{"formula": "orthorhombic Ca3Zr4As3", "sg": "Cmmm, orthorhombic", "xc": "r²SCAN", "ΔEf [eV atom⁻¹]": -0.91}
{"formula": "monoclinic Ti6W7S26", "sg": "Cm, monoclinic", "case": "no spin", "xc": "r²SCAN+rVV10", "ΔEf [eV atom⁻¹]": -1.15}
{"formula": "hexagonal Ti2Nb7WSe16", "sg": "P-6m2, hexagonal", "xc": "r²SCAN+rVV10", "ΔEf [eV atom⁻¹]": -1.09}
{"formula": "trigonal TiCu4As2P2", "sg": "P-3m1, trigonal", "xc": "r²SCAN+rVV10", "ΔEf [eV atom⁻¹]": -0.33}
{"formula": "rhombohedral MgCoCuZn2As3", "sg": "R3m, rhombohedral", "xc": "r²SCAN+rVV10", "ΔEf [eV atom⁻¹]": -0.20}
{"formula": "orthorhombic Nb5Pd", "sg": "Cmmm, orthorhombic", "case": "no spin", "xc": "r²SCAN", "ΔEf [eV atom⁻¹]": -0.11}
{"formula": "triclinic Ag5TiS4", "sg": "P-1, triclinic", "xc": "r²SCAN+rVV10", "ΔEf [eV atom⁻¹]": -0.49}
{"formula": "In2Ge3Sb2", "sg": "Pc", "xc": "r²SCAN+rVV10", "ΔEf [eV atom⁻¹]": -0.05}